Computed values

With HSE06 hybrid DFT, we obtain for Al3 Ca3 Ir1 Si2 in P-62m (remark: doubtful) a DOS within ~0.2 eV of EF of 0.588 states/eV per atom.

Calculations on nickel niobate in C2/m with RS-DDH yield a calculated bandgap of 4.05 eV. When NiNb2O6 (columbite-type orthorhombic, Pbcn) is measured, the band gap is 2.2 eV.

With PBEsol+D3(BJ), we obtain for Ag1 Na1 S1 in F-43m an electron effective mass of 0.08 m_0.

With r2SCAN meta-GGA, we obtain for ScRuNiIn in F-43m a V/N of 15.7 Å^3/atom.

Calculations on Ca1 Cu2 Pb2 Sc1 in P-3m1 with DFT (PBEsol) yield a V/N of 21.4 Å^3/atom.

With SG4, we obtain for Li2 Na2 P2 Sr1 in R-3m (remark: doubtful) a one-third of the trace of the high-frequency dielectric tensor of 7.901 and an orientationally averaged refractive index in the long-wavelength limit of 2.811.

Calculations on C1 N1 Ta1 Ti1 in R-3m with N12 yield a DOS within ~0.2 eV of EF of 0.352 states/eV per atom.

Calculations on Al2 K1 Na1 Po3 Te1 in C2 with HSE06 hybrid DFT yield a calculated density of 5.503 g/cc, an average nearest-neighbor distance of 2.902 Å, a lattice parameter along the a axis of 7.042 Å, a b of 12.24 Å, a lattice parameter c of 7.008 Å and a conventional unit cell angle β of 119.6 degrees.